First-principles data

| Formula | Space group | Theory | Result |
|---|---|---|---|
| SSe₂Zr₂ | #15 | r²SCAN | nearest-neighbour Zr–S distance 2.51 angstrom; nearest-neighbour Zr–Se distance 2.69 angstrom |
| HfInS₂ | #160 | r²SCAN | nearest-neighbour Hf–S distance 2.54 angstrom; nearest-neighbour In–S distance 3.43 angstrom |
| IO₆PdTl | #149 | r²SCAN | nearest-neighbour I–O distance 1.90 angstrom; nearest-neighbour Pd–O distance 2.00 angstrom; nearest-neighbour Tl–O distance 2.81 angstrom |
| LiO₁₂Pu₄ | #2 | r²SCAN+U | nearest-neighbour Pu–O distance 1.85 angstrom; nearest-neighbour Li–O distance 1.98 angstrom |
| V5Mo3 | P4/mmm | r²SCAN | nearest-neighbour V–Mo distance 2.62 angstrom |
| Mg₄Pt₃Sr₂ | #189 | r²SCAN | nearest-neighbour Mg–Pt distance 2.62 angstrom; nearest-neighbour Sr–Pt distance 2.94 angstrom |
| ordered Ag₃In₀.₅Ga₀.₅ | #123 | r²SCAN | smallest silver–silver separation d_min 2.85 angstrom; nearest-neighbour Ag–Ga distance 2.85 angstrom; nearest-neighbour Ag–In distance 2.95 angstrom |
| Ag6IrCl12 | R-3 | r²SCAN+rVV10 | nearest-neighbour Ir–Cl distance 2.32 angstrom; nearest-neighbour Ag–Cl distance 2.48 angstrom |
| C8H7NO2S | P21/c | r²SCAN+rVV10 | nearest-neighbour C–H distance 1.08 angstrom; nearest-neighbour C–N distance 1.16 angstrom; smallest carbon–carbon separation d_min 1.38 angstrom; nearest-neighbour O–S distance 1.43 angstrom |
| MoO₄RbTl | #11 | r²SCAN | nearest-neighbour Mo–O distance 1.75 angstrom; nearest-neighbour Tl–O distance 2.59 angstrom; nearest-neighbour Rb–O distance 2.85 angstrom |
| Ni₂SbSr₅ | #140 | r²SCAN | smallest nickel–nickel separation d_min 2.30 angstrom; nearest-neighbour Sr–Ni distance 3.12 angstrom; nearest-neighbour Sr–Sb distance 3.50 angstrom |
| BFe₂PSc | #107 | r²SCAN | nearest-neighbour B–P distance 1.97 angstrom; nearest-neighbour Fe–B distance 2.20 angstrom; nearest-neighbour Sc–B distance 2.69 angstrom |